Computed values

Formula	Symmetry	Case	Theory	Result
Bi2 S2 Se1	Immm, #71	-	r2SCAN+D4	atomic volume 29.6 Å³/atom
PtS	P42/mmc	-1.5% biaxial strain in the (100) plane	PBEsol	min. optical phonon freq. at Γ (imag. as negative) 107.8 cm^-1
Al1 Ti1 W1	I4mm, #107	-	PBEsol	C13 120.0 GPa; C33 232.9 GPa; C44 99.98 GPa; isotropically averaged Drude plasma energy 3.430 eV; in-plane Drude plasma frequency 3.890 eV; Drude plasma frequency for light polarized along c 2.242 eV
Ca2SnO4	Pbam	-1.5% biaxial strain in the (001) plane	HSE06	first-shell Ca bond distance (max.) 2.740 Å; strain perpendicular to the (001) plane 0.893 %